Computed values

| Compound | Theory | Remark | Result |
|---|---|---|---|
| melt-quenched amorphous Ge0.35Sb0.34Se0.31 | r2SCAN with HSE06's shift | a learned potential made the glass | refractive index n at λ = 1550 nm 4.620 |
| amorphous Sb23Se51S26 | r2SCAN+rVV10 | a learned potential made the glass; this method failed its lab check; its conductivities tend to be low | κAF at 100 K 0.131 W m⁻¹ K⁻¹; κAF at 150 K 0.137 W m⁻¹ K⁻¹; κAF at 200 K 0.140 W m⁻¹ K⁻¹; κAF at 250 K 0.141 W m⁻¹ K⁻¹; κAF at 400 K 0.143 W m⁻¹ K⁻¹; κAF at 500 K 0.143 W m⁻¹ K⁻¹ |
| melt-quenched amorphous SnGaInOx (Sn:Ga:In = 43:36:21) | r2SCAN+rVV10 | a learned potential made the glass; this method failed its lab check; its conductivities tend to be low | thermal conductivity (Allen-Feldman, 300 K) 0.814 W m⁻¹ K⁻¹; 300 K thermal diffusivity 0.327 mm²/s |
| amorphous Si10C75H15 (ρ = 2.399 g/cm³) | r2SCAN+rVV10 | a learned potential made the glass | constant-volume specific heat (harmonic approximation, 500 K) 1.26 J g⁻¹ K⁻¹; constant-volume specific heat (harmonic approximation, 600 K) 1.42 J g⁻¹ K⁻¹ |